pristine TiN(100), bis(cyclopentadienyl)dihydridomolybdenum adsorbed on a full inhibitor layer of butanethiol (bound by BuSH → C4H9S* + ½ H2; 5.6 per nm²), 1.78 nm² surface unit cell by r2SCAN+rVV10 (remark: not checked against measurements; the reference layer relaxed to a lower form) → ΔE_ads for the molecularly adsorbed state (negative = stable) -0.39 eV
amorphous SiO2 with 4.1 OH per nm², band of the Mo-Cl stretch of Cl bonded to Mo (mixed with the skeletal bend at Mo bonded to three Cl and two O; one mode per cell) at the reacting site after the step O-H* + O-MoCl4* → (O)2MoCl3* + HCl (earlier: MoCl5 binds at O-H and loses Cl as HCl), 1.5 nm² cell by rev-vdW-DF2 (remark: one small patch, and a learned potential made the glass; the product may have lower forms) → ⟨d⟩ of the stretching bonds 2.298 Å
TiSi2 (Fddd, No. 70), point defect F_{i}, competing low-energy geometry with off-lattice host Si, F coordination: 2 Si + 1 Ti, d(F–nearest ideal Si site) = 1.14 Å by r²SCAN (remark: not checked against measurements) → relative energy (above r2SCAN's most stable site, which has F next to 1 Si and 2 Ti, host Si displaced off the lattice sites; without zero-point energy) 0.00 eV
amorphous Al2O3 with 7.2 × 10¹⁴ F atoms/cm², reaction HfCl4 → HfCl3* + Cl*, 1.11 nm² surface unit cell by optB88-vdW//r2SCAN+rVV10 (remark: not checked against measurements; one patch of a glass that a learned potential made; the slab has a lower form) → reaction energy with the products still adsorbed, referenced to the separated reactants -1.70 eV
pristine RuAl(110), C atom (bonded to 3 H and N; one of 6 alike) of intact adsorbed ZrCp(NMe2)3, at a coverage of 1.00/nm² by r2SCAN+rVV10 → shortest C–H bond length 1.09 Å, length of the longest carbon–hydrogen bond 1.12 Å, bond length d(C-N) 1.46 Å, vertical distance above the highest heavy atom of the adsorbate-free surface 2.8 Å
bare (110) face of tungsten, reaction Hf(NMe2)4 → C8H23HfN4* + H* (by C-H scission; Hf(NMe2)4 = tetrakis(dimethylamido)hafnium) at a full inhibitor layer of acetic acid (bound by AcOH → C2H3O2* + ½ H2; 7.4 per nm²), less one molecule per cell,, supercell area 1.48 nm², p_gas = 10 Pa by transition-state theory on optB88-vdW//r2SCAN+rVV10 (remark: not checked against measurements; a product has no bond to the surface, and might desorb; with estimated vibrations) → log10 of the back-reaction rate constant in s⁻¹ at 250 °C 7.2
Ge (Fd-3m) with Ga on 3.12% of the Ge sites (1.4×10²¹ cm⁻³), periodic array of neutral dopants, at the undoped r2SCAN lattice, no spin-orbit coupling, conduction band edge taken at L by TASK on r2SCAN geometries (remark: the same calculation in HSE06 missed its lab check) → blue shift of the absorption edge of the undoped host at the same hole concentration in jellium 0.988 eV, hole optical effective mass (undoped host, same hole concentration, jellium background) 0.299 m_e, bare plasma energy of the undoped host with the same number of holes in jellium 2.51 eV
AlN(0001) with a mixed 3:1 NH2:NH3 termination, one group on every top Al atom, aniline adsorbed, supercell area 1.00 nm², p_gas = 10 Pa by transition-state theory on HSE06-D3(BJ)//r2SCAN+rVV10 (remark: not checked against measurements; the polar slab has an unscreened field) → common logarithm of the fraction of sites occupied by the intact molecule at equilibrium at 250 °C, disregarding reactions -7.1
bare (0001) face of ruthenium, reaction Ru(tmm)(CO)3 → C7H5O3Ru* + H* (by C-H scission; Ru(tmm)(CO)3 = tricarbonyl(trimethylenemethane)ruthenium) at a full inhibitor layer of pivalic acid (bound by tBuCOOH → C5H9O2* + ½ H2; 3.8 per nm²), 1.57 nm² surface unit cell by optB88-vdW//r2SCAN+rVV10 (remark: not checked against measurements; the inhibitors move aside, over an unknown barrier) → reaction energy with the products still adsorbed, referenced to the separated reactants 0.32 eV
polar orthorhombic ZrO2 (space group Pca2_1) with 3.12% of the cations replaced by Al and 1.56% of the anions replaced by F, cell relaxed to zero stress, single Zr31AlO63F SQS, all units switched together via the tetragonal structure by r2SCAN+rVV10 (remark: this method missed its lab check; real films switch at far lower fields) → intrinsic coercive field from max. dE/dP along the path, forward switching 9.9 MV/cm, intrinsic switching field from the maximum slope of the energy path, backward 10.7 MV/cm
c-BP, point defect Sb_{B}, 1 × 10²⁰ cm⁻³ defects in the +1 charge state, 1 unpaired electron each, excluding scattering by free carriers by r2SCAN + T-matrix and Boltzmann transport (remark: this method missed its lab check on dopants that give free carriers; leaves out scattering by the defect's spin or reorientation) → lattice contribution to the thermal conductivity at 200 K 179 W m⁻¹ K⁻¹, lattice contribution to the thermal conductivity at 400 K 108 W m⁻¹ K⁻¹, lattice contribution to the thermal conductivity at 600 K 83.1 W m⁻¹ K⁻¹
[Sr(H2O)9]²⁺ + H2PO4⁻ = [Sr(H2PO4)(H2O)7]⁺ + 2 H2O (aqueous), ligand, in any protonation state: phosphate by ωB97M-V/SMD//B3LYP-D4 with no outer waters (remark: this method missed its lab check; the method's mean absolute error on like measurements is 8.1 log units) → log stability constant (log₁₀ K) at 25 °C 2.8, standard Gibbs free energy change for the reaction at 25 °C -15.9 kJ mol⁻¹